Computed values

Within TASK, O replacing N near the interface of a SiO2 overlayer on Si3N4 (distance to interface 2 = 0.5 Å, in a-Si3N4, Si coordination number 3) (remark: one site in one model; shallow levels aren't counted) is found to have a stable charge with the Fermi level at the VBM of amorphous Si3N4 of 1 e and a stable charge with the Fermi level at the CBM of amorphous Si3N4 of -1 e.
Within HSE06, H interstitial near the amorphous Al2O3/amorphous Si3N4 interface (distance to interface 2 = 1.1 Å, in a-Si3N4, CN(O) = 1 at q = +1, CN(Al) = 1 and CN(Si) = 1 at q = -1) (remark: one site in one model; shallow levels aren't counted; its depth differs with its charge) is found to have a stable charge with the Fermi level at the VBM of amorphous Si3N4 of 1 e and a stable charge with the Fermi level at the CBM of amorphous Si3N4 of -1 e.